Task: estimate the scalar-relativistic CCSD(T) result for an isolated system of one neutral sulfur atom and one neutral lutetium atom (lowest-lying state found, measured from the free-atom dissociation limit) (remark: not checked against measurements).
Answer: interaction energy (0.45 Å apart) 2202.7 eV, interaction energy (0.5 Å apart) 1581.3 eV, interaction energy (0.6 Å apart) 857.7 eV, interaction energy (0.7 Å apart) 502.2 eV, interaction energy (0.8 Å apart) 310.6 eV and interaction energy (0.9 Å apart) 194.8 eV

Task: estimate the scalar-relativistic r²SCAN result for an isolated system of one neutral sulfur atom and one neutral silver atom (lowest-lying state found, measured from the free-atom dissociation limit) (remark: not checked against measurements).
Answer: interaction energy (0.6 Å apart) 793.5 eV, interaction energy (0.7 Å apart) 483.1 eV, interaction energy (0.8 Å apart) 289.9 eV, interaction energy (0.9 Å apart) 173.5 eV, interaction energy (1 Å apart) 105.9 eV and interaction energy (1.1 Å apart) 66.02 eV